Calculated properties

With r²SCAN, we obtain for orthorhombic Ba16LaCu7TaTe7O48 (Cmmm) a crystallographic density D_x of 6.85 g cm⁻³, an energy relative to competing phases of 27 meV atom⁻¹ and an E_coh of 4.96 eV atom⁻¹.
Calculations on orthorhombic K3TlNbO3F3 (Aem2) with r2SCAN+rVV10 yield a crystallographic density D_x of 4.62 g cm⁻³, an energy relative to competing phases of 17 meV atom⁻¹ and an E_coh of 4.79 eV atom⁻¹.